First-principles data

r2SCAN meta-GGA gives ScGeSe [P4/nmm] a formation energy of -1.2 eV atom⁻¹.

r2SCAN meta-GGA predicts that the (110) surface of K2PdF4 [C2/m] (10.0 Å film) has an ionization energy of 4.9 eV.

DFT (PBEsol) predicts that Ag2Te3 [Immm] has a formation energy of 0.1 eV atom⁻¹.

r2SCAN meta-GGA gives a neutral sulfur vacancy (site 4 of 4) in AgS2 [Cc] (calculated in a cell of 36 atoms) a displacement d_max of the most displaced host atom of 0.801 Å.

r2SCAN meta-GGA gives the (010) surface of BaCaSi [Pnma] (7.5 Å film) a surface energy σ of 0.7 J m-2.

r2SCAN meta-GGA gives scandium substituting for yttrium (16-fold site) in Y3Ru3Ga8 [C2/m] (substitution level 1/6) a lattice parameter a of 13.15 Å, a b-axis length of 9.605 Å, a lattice constant c of 4.163 Å, a mean distance between the dopant and its 16 nearest neighbours of 3.212 Å and a relative change in volume per atom of -0.950 %.

DFT (PBEsol) predicts that Ca2PdPtO6 [P312] has a calculated band gap of 1.3 eV.

DFT-LDA predicts that a NiCu2Al(100) slab [I-4m2] (9.1 Å thick film) has an electron work function of 4.6 eV.